Q: What does hybrid DFT (HSE06) give for a (110)-oriented film of CaPdBi (about 7 Å thick, with Y for the outermost Ca)?
A: The calculated bandgap is 0.00 eV.